First-principles data

Compound	Space group	System	Functional	Substitutional energy [eV]
Sr4IrO6	R-3c	P substituting for O, 1 in 24	SevenNet-0 (machine-learned potential)	4.37
L12 VIr3	-	cobalt on the iridium site (Co_Ir), site fraction 1/24	r2SCAN+rVV10	0.75
Al4N3P	Pm, no. 6	oxygen on the nitrogen site (ON) (site 2 of 3), site fraction 1/12	r2SCAN	-0.38
MgLa2Zn3In4	C222, no. 21	germanium on the indium site (GeIn) (site 2 of 3), site fraction 1/12	r2SCAN	0.30